Simulation summary

## one In atom on free-standing monolayer h-BN with a four-atom hole (one N and its three neighbours) whose 6 rim atoms each carry one H
rev-vdW-DF2 on r2SCAN+rVV10 geometries results
remark: not checked against measurements
penetration barrier through the sheet from the landing site: 1.66 eV

## one Pd atom on free-standing monolayer 1H-MoSe2 with a vacancy of one Mo and all its six Se neighbours
HSE06+rVV10 on r2SCAN+rVV10 geometries results
remark: not checked against measurements; the empty opening is metastable; leaving the opening costs more
penetration barrier through the sheet from the landing site: 0.94 eV

## one W atom on free-standing graphene with a four-atom hole (one C and its three neighbours) whose 6 rim atoms each carry one H
HSE06+rVV10 on r2SCAN+rVV10 geometries results
remark: not checked against measurements; a trap on the path costs more to leave; leaving the opening costs more
penetration barrier through the sheet from the landing site: 0.71 eV

## one Cr atom on free-standing monolayer 1H-MoS2 with one S vacancy in the upper face
r2SCAN+rVV10 results
remark: not checked against measurements; assumes that the spin changes freely
activation energy for passing through the sheet from above, starting from the landing site: 3.78 eV
E_a for penetration of the sheet from below, from the landing site: 2.78 eV

## Pd adatom on a free-standing 1H-MoS₂ monolayer with two neighbouring V_S2 column vacancies, top and bottom S missing in each
HSE06+rVV10 on r2SCAN+rVV10 geometries results
remark: not checked against measurements
penetration barrier through the sheet from the landing site: 2.51 eV

## one Ga atom on free-standing pristine monolayer h-BN
r2SCAN+rVV10 results
remark: not checked against measurements
penetration barrier through the sheet from the landing site: 7.11 eV

## isolated Cr atom on a suspended pristine GaSe monolayer
r2SCAN+rVV10 results
remark: not checked against measurements; a trap on the path costs more to leave
penetration barrier through the sheet from the landing site: 0.66 eV

## lone zirconium adatom on suspended monolayer 1H-TaS₂ with a tantalum monovacancy
RPBE on rev-vdW-DF2 geometries results
remark: not checked against measurements; a trap on the path costs more to leave; leaving the opening costs more
penetration barrier through the sheet from the landing site: 0.03 eV

## one Ca atom on a free-standing pristine WSe₂ monolayer with the trigonal prismatic 1H structure
r2SCAN+rVV10 results
remark: not checked against measurements
penetration barrier through the sheet from the landing site: 4.41 eV

## Ni single atom + V_S(top) + V_S(bottom), same column, in free-standing 1H-NbS₂ monolayer
RPBE on rev-vdW-DF2 geometries results
remark: not checked against measurements
penetration barrier through the sheet from the landing site: 1.19 eV

## one Ta atom on free-standing monolayer 1H-MoS2 with two neighbouring S vacancies in the upper face
r2SCAN+rVV10 results
remark: not checked against measurements; from below, a trap on the path costs more to leave; leaving the opening costs more
activation energy for passing through the sheet from above, starting from the landing site: 3.11 eV
E_a for penetration of the sheet from below, from the landing site: 0.20 eV

## one Zn atom on free-standing monolayer 1H-NbS2 with one S vacancy in the upper face
RPBE on rev-vdW-DF2 geometries results
remark: not checked against measurements; from below, a trap on the path costs more to leave
activation energy for passing through the sheet from above, starting from the landing site: 2.63 eV
E_a for penetration of the sheet from below, from the landing site: 2.08 eV

## Sr single atom + V_S(top) + V_S(bottom), same column, in free-standing 1H-WS₂ monolayer
RPBE on r2SCAN+rVV10 geometries results
remark: not checked against measurements
penetration barrier through the sheet from the landing site: 8.88 eV

## Au adatom on a free-standing 1H-MoS₂ monolayer with two neighbouring V_S2 column vacancies, top and bottom S missing in each
HSE06+rVV10 on r2SCAN+rVV10 geometries results
remark: not checked against measurements; leaving the opening costs more
penetration barrier through the sheet from the landing site: 2.06 eV

## Ta adatom on a free-standing 1H-WSe₂ monolayer with a nearest-neighbour Se divacancy in the top layer
r2SCAN+rVV10 results
remark: not checked against measurements; from below, a trap on the path costs more to leave; assumes that the spin changes freely
activation energy for passing through the sheet from above, starting from the landing site: 4.76 eV
E_a for penetration of the sheet from below, from the landing site: 0.08 eV

## one Ru atom on free-standing monolayer GaS with one S vacancy in the upper face
RPBE on r2SCAN+rVV10 geometries results
remark: not checked against measurements; a trap on the path costs more to leave; from below, a trap on the path costs more to leave; the highest hop lies on one face, not in the crossing; leaving the opening costs more
activation energy for passing through the sheet from above, starting from the landing site: 2.42 eV
E_a for penetration of the sheet from below, from the landing site: 0.16 eV